Computed values

Calculations on a surface O atom (bonded to H and 2 Ga; donating an H bond to O; 0.3 Å below the adsorbate-free surface's top heavy atom) beside reacted H2O2 (split into HO2 (on Zn) and H (on O)) on pristine am-InGaZnO4 surface (adsorption density 0.86 nm⁻²) with r2SCAN+rVV10 (remark: one small patch, and a learned potential made the glass; other products may be lower) yield a length of the O–H bond of 1.00 Å, a length of the shortest oxygen–gallium bond of 1.94 Å, a length of the longest oxygen–gallium bond of 1.95 Å and a donated H-bond length (H···O) of 1.73 Å.
Calculations on Tc at the Ga position in monoclinic Ga2O3 (at the Ga site with 4 O neighbors (average distance 1.84 Å), spin moment 1 μB in the +3 charge state and 2 μB in the +2 charge state, with the +2 charge state in a metastable structure) with HISS (remark: such values missed their lab check) yield a PL band width W(0 K) for electron capture by the +3 state of 0.59 eV.
With HSE06 on r2SCAN geometries, we obtain for an O atom (bonded to 1 In and 2 Zn; to 2 In and 2 Zn without the defect; 2.87 Å from the defect) at interstitial H (charge -1; as H on metal; nearest metals Zn at 1.7 Å, Ga at 1.7 Å, Zn at 2.8 Å, Zn at 2.9 Å and Ga at 3.1 Å) in amorphous In-Ga-Zn oxide (In:Ga:Zn = 5:1:3) (remark: such values missed their lab check; a learned potential made the glass; usually not the lowest form at this charge; includes a lasting rearrangement of the glass) a ¹⁷O C_Q of 4.46 MHz.
With scalar-relativistic ωB97M-V, we obtain for an isolated system of one neutral phosphorus atom and one neutral scandium atom (lowest-energy electronic solution found, vs. two non-interacting atoms) (remark: not checked against measurements) an interatomic potential energy U(r) at r = 0.45 Å of 963.6 eV, an interatomic potential energy U(r) at r = 0.5 Å of 720.7 eV, an interatomic potential energy U(r) at r = 0.6 Å of 435.7 eV, an interatomic potential energy U(r) at r = 0.7 Å of 285.0 eV, an interatomic potential energy U(r) at r = 0.8 Å of 188.8 eV and an interatomic potential energy U(r) at r = 0.9 Å of 120.3 eV.
Calculations on the reaction O-H* + MoO2Br2 → O-MoO2Br* + HBr at a full inhibitor layer of acetylacetone (enol) (bound by Hacac + OH* → C5H7O2* + H2O; 3.6 per nm²), less one molecule per cell, on amorphous Al2O3 with 7.2 OH per nm² (1.11 nm² cell) with rev-vdW-DF2//r2SCAN+rVV10 (remark: not checked against measurements; an unconfirmed saddle; one patch of a glass that a learned potential made; the slab has a lower form) yield a TS energy relative to separated reactants of -0.32 eV, an activation energy Ea referenced to the adsorbed state of 0.47 eV and a transition-state energy difference between the inhibited and uninhibited surfaces (inhibited − uninhibited, each at its best site) of 0.43 eV.
With r2SCAN+rVV10//rev-vdW-DF2, we obtain for AlH(acac) on Ni(111) (acac: acetylacetonate) (remark: the same calculation in rev-vdW-DF2 missed its lab check) a formation energy (reference phases: Al(s), CH4(g), H2O(g), H2(g)) of 2.34 eV.
Calculations on an intermediate of the gas-phase oxidative addition MoCp(CO)(NO) + CH4 → MoH(CH3)Cp(CO)(NO) (singlet, with both the reactant and the product bonds) with ωB97X-D3(BJ) yield a net charge of the first reactant fragment from Hirshfeld population analysis of -0.08 e.
With rev-vdW-DF2, we obtain for the bond scission of adsorbed SiH2N(CH3)2 that gives N(CH3)2* and SiH2* on Si-terminated WSi2(112) with the tetragonal crystal structure a length of the breaking N-Si bond in the transition state of 2.41 Å, a modulus of the imaginary harmonic frequency of the transition structure on a rigid slab of 81 cm^-1, a net Bader charge of the adsorbate at the transition state of -0.45 e and a zero-point energy contribution to the forward activation barrier of -0.03 eV.
Calculations on an H atom (of a hydroxyl; nearest O at 1.015 and 1.59 Å; its O has Ga at 1.91 Å (which has 4 O), Zn at 2.02 Å (4 O), Zn at 2.21 Å (4 O)) at interstitial H (charge -1; as a hydroxyl; nearest metals Zn at 2.2 Å, Ga at 2.3 Å, Zn at 2.5 Å, Zn at 2.6 Å and Zn at 2.7 Å) in amorphous gallium-zinc oxide (1:5 Ga:Zn) with HSE06 on r2SCAN geometries (remark: such values missed their lab check, which had only other elements; a learned potential made the glass; metals trap two of the electrons, and in HSE06 such forms are almost never as stable as charge +1; includes a lasting rearrangement of the glass) yield a ²H C_Q of 0.157 MHz and an EFG asymmetry parameter η of 0.14.
With ωB97M-V, we obtain for the gas-phase reaction TaEt5 → TaHEt4 + C2H4 (remark: not checked against measurements; the saddle lies below the separated products) a one-step enthalpy of the transition state relative to the reactants at 298 K of 95.0 kJ mol⁻¹, a one-step Gibbs energy of the transition state relative to the reactants at 298 K and 1 bar of 97 kJ mol⁻¹, a one-step Gibbs energy of the transition state relative to the reactants at 500 K and 1 bar of 99 kJ mol⁻¹, a one-step Gibbs energy of the transition state relative to the reactants at 700 K and 1 bar of 102 kJ mol⁻¹ and a ΔS^‡ for one step at 298 K, 1 bar of -8 J/(mol K).
With HSE06 on r2SCAN geometries, we obtain for a Ga atom (bonded to 5 O; 3.65 Å from the defect) at interstitial H (charge +1; as a hydroxyl; nearest metals Zn at 2.3 Å, Zn at 2.5 Å, In at 2.7 Å, Ga at 2.9 Å and Ga at 3.0 Å) in amorphous In-Ga-Zn oxide (In:Ga:Zn = 2:2:1) (remark: such values missed their lab check; a learned potential made the glass; includes a lasting rearrangement of the glass) a ⁷¹Ga quadrupole coupling constant (C_Q) of -11.0 MHz.
With r2SCAN+rVV10, we obtain for TiO2:Al (rutile, 2 Al_Ti + 1 V_O in 16 f.u.) (lowest arrangement found, (100) film at 0% biaxial strain, space group Fmm2) (remark: not checked against measurements; functionals give different space groups) a mean Al–X distance (X = bonded atom) of 1.901 Å, a minimum Al bond distance d_min of 1.865 Å, an effective CN of Al atoms of 5.9, a maximum aluminum offset with respect to its site in the ideal structure of 0.07 Å, a mean Ti–X distance (X = bonded atom) of 1.936 Å and a minimum Ti bond distance d_min of 1.752 Å.
Calculations on the reaction Mo(CO)* → Mo* + CO* on Si-terminated hexagonal MoSi2(10-11) with optB88-vdW//rev-vdW-DF2 (remark: the same calculation in rev-vdW-DF2 missed its lab check; an earlier saddle may be higher) yield an activation energy from the adsorbed reactant of 1.29 eV.
Calculations on the gas-phase dissociation ScH(NHMe)2⁺ (rearranged) → ScH(NHMe) + NHMe⁺ (rearranged) with ωB97M-V//ωB97X-D3(BJ) (remark: not checked against measurements) yield an energy of dissociation at 0 K of 3.45 eV.
With RPBE//rev-vdW-DF2, we obtain for protonation of adsorbed acac by HCOOH* to form Hacac* and HCOO* on Mo(110) (Hacac: acetylacetone (enol), acac: acetylacetonate) (remark: not checked against measurements) a reaction energy with each species adsorbed separately of 0.20 eV.
Calculations on La-doped monoclinic ZrO2 (P21/c) with 6.25% of cation sites doped, charge-compensating O vacancies on 1.56% of O sites and uncompensated O vacancies on a further 3.12% (zero stress, one Zr30La2O61 special quasirandom structure (SQS)) with HSE06 (remark: not checked against measurements) yield a shortest pseudocubic lattice parameter of 5.161 Å, a pseudocubic lattice parameter bpc, with apc ≤ bpc ≤ cpc of 5.235 Å and a largest pseudocubic lattice parameter of 5.326 Å.